formula; system; method; remark; lower limit of log_10[R_uptake(W(110))/R_uptake(Si3N4)] at 350 °C; upper limit of the log10 uptake-rate ratio W(110)/Si3N4 at 350 °C
clean W(110) vs. a-Si3N4 bearing 4.3 NH2/nm² and 4.3 NH/nm²; "initial uptake of bis(tert-butylimido)bis(dimethylamido)molybdenum after the inhibitor aniline (100 Pa; a layer with a one-molecule gap in each cell wherever it stays), at 10 Pa precursor"; transition-state theory on rev-vdW-DF2//r2SCAN+rVV10 (no better than guessing on published processes); "this method missed its lab check on sticking probabilities; first steps on ideal surfaces, not a film's selectivity; one patch of a glass that a learned potential made; the limits are for a further step that takes 1 s or no time; the slab has a lower form; this approach missed its lab check on selectivity; uptake on W(110) may be too high"; 6.0; 7.6